DFT results

LiCaLaWO6 in Pc by PBE0 => theoretical least direct gap 5.70 eV, density 6.34 g/cm³
TaW5Si2 in Pmma by r2SCAN => density 15.74 g/cm³, energy above competing phases 86 meV/atom, cohesive energy 7.28 eV/atom, states at Fermi level 0.26 per eV per atom
Er6Pd2Si in P-62m, (11-21) surface by r2SCAN+rVV10 => surface energy 1.31 J/m2
Cs2K2PdTe2Cl2 in Pbam, hydrogen interstitial by the study of a defect (r2SCAN+rVV10, against HSE06's band edges, with one trapped carrier's self-interaction removed) => defect's formation energy in mid-gap, under the growth that favours it 1.79 eV
alpha-PbO2-type germanium(IV) oxide by r2SCAN => shear modulus 149 GPa, Young's modulus 375 GPa [measured: GeO2 (amorphous, vitreous): Young's modulus = 43.3 GPa (298 K); GeO2 (tetragonal, P42/mnm): shear modulus = 150 GPa (isotropic average)]
L11 PtCu(01-15) surface by r2SCAN => work function 5.00 eV
chantalite (CaAl2SiO4(OH)4) by DD-r2SCANH => excess of the least direct gap over the band gap by DD-r2SCANH 0.04 eV
L12 TaRh3 by r2SCAN => density 14.10 g/cm³, energy above competing phases -104 meV/atom, cohesive energy 6.72 eV/atom, states at Fermi level 0.47 per eV per atom